Simulation summary

Q: What does WC give for ordered Ge$_{0.5}$Sn$_{1.5}$SiN$_4$ (space group No. 6) (remark: doubtful: it includes the strain energy of another functional's geometry)?
A: The energy of mixing from GeSi5N8 and GeSn5N8 in the Pm structure is 71.90 meV/atom.

Task: estimate the GGA-PBEsol result for GeSn2Si3N8 (space group Pm) (remark: doubtful: the cell and its end members may not have kept one structure).
Answer: energy of mixing from GeSi5N8 and GeSn5N8 in the Pm structure 52.81 meV/atom